Calculated properties

With r²SCAN, we obtain for Cu2ZnCdV2O8 (C2/m, no. 12) (+4.5% biaxial strain in the (001) plane) (remark: without LO-TO splitting) a highest-frequency Γ mode without LO–TO splitting of 818 1/cm. Calculations on ZnSnF6 (R-3, no. 148) with MACE-MPA-0 (machine-learned potential) (remark: without LO-TO splitting) yield a highest-frequency Γ mode without LO–TO splitting of 583 1/cm. Calculations on WZ AlAs with r²SCAN yield a calculated E_gap of 2.12 eV. Measurements on AlAs (F-43m) find a band gap of 2.16 eV (298 K). Calculations on TaCo (Pm-3m, no. 221) with GGA-PBEsol (remark: not the ground state) yield a cell volume per atom of 14.0 Å³ per atom. With Hartree-Fock, we obtain for Cs2NaMoF6 (Fm-3m, no. 225) a lowest q = 0 optical phonon frequency ν_opt (minus sign if imaginary) of 73.91 1/cm. Calculations on RuRh3Al4 (Pmmm, no. 47) with WC yield a formation energy from the elements of -1.00 eV atom⁻¹. Calculations on BaHfAs2O8 (C2/m) with GGA-PBEsol (remark: without LO-TO splitting) yield a highest-frequency Γ mode without LO–TO splitting of 931 1/cm. With r²SCAN, we obtain for Hf2TeSe (Pc, no. 7) a D_calc of 10.87 g/cm3, a ⟨d_NN⟩ of 2.768 Å, a unit cell dimension a of 5.210 Å, a unit cell dimension b of 5.203 Å, a lattice constant c of 6.863 Å and an angle between the a and c axes of the conventional cell of 112.3 °.